With DD-PBE0 on HSE06 geometries, we obtain for the F-Si pair (F_O–Si_Ge) in alpha-quartz GeO2 (charge 0, spin 1/2, about C1 symmetry, nucleus: Ge with 3 O at 1.77 to 1.78 Å, with the most spin) (remark: this charge is never the stable one) a quadrupole coupling eQVzz/h of ⁷³Ge of -8.90 MHz and a net spin on the atom (in its Voronoi cell) of 0.515 electrons.